Simulation summary

## monoclinic LiPr2(CN2)2F3 (C2/c)
r2SCAN results
remark: 4f levels left out
calculated E_gap: 4.14 eV

## orthorhombic Na2Ge2S5 (Cmcm)
r2SCAN results
largest ωLO among the polar modes: 460 cm-1

## MnRhP (P-62m)
r2SCAN results
Mn-projected ⟨ωph⟩: 169 cm-1
Rh-projected ⟨ωph⟩: 151 cm-1
P-projected ⟨ωph⟩: 299 cm-1

## orthorhombic KAuS (Cmcm), n-type carriers
r²SCAN with spin–orbit coupling results
maximum S²σ/τ at 300 K: 4.6 ×10¹⁰ W/(m K² s)
maximum S²σ/τ at 600 K: 17 ×10¹⁰ W/(m K² s)
maximum S²σ/τ at 900 K: 38 ×10¹⁰ W/(m K² s)